DFT results

As1 Cu2 Ni1 O6 (space group C2/c) by r2SCAN+U -> m$_h$ at 7° to the (100) plane normal 2.9 m₀, hole eff. mass (b direction) 4.2 m₀, hole eff. mass (7° from c) 5.2 m₀
CH$_8$N$_3$O$_4$PS (space group C2/c) by r2SCAN+rVV10 -> hole effective mass along the c axis 3.4 m₀, hole eff. mass (b direction) 4.8 m₀
C$_{18}$H$_{16}$N$_{14}$O$_2$Zn (space group P$\bar{1}$) by r2SCAN+rVV10 -> effective mass of holes at an angle of 3° to [111] 2.1 m₀, effective mass of holes at an angle of 10° to [11$\bar{1}$] 11 m₀
potassium metaphosphate (KPO$_3$) (space group P2$_1$/c) by r2SCAN -> hole eff. mass (5° from c) 22 m₀, hole eff. mass (b direction) 49 m₀